First-principles data

Compound	Functional	Remark	Reaction enthalpy at 298 K [eV]
reaction 6 Al(N(CH3)2)3(g) + 1/2 [ScBr3]2(g) → Al3Sc(s) + 3 AlBr(g) + 18 CH3NCH2(g) + 9 H2(g)	ωB97M(2) with measured sublimation enthalpies and rev-vdW-DF2's formation energy of the solid	the same calculation in ωB97M-V missed its lab check	29.70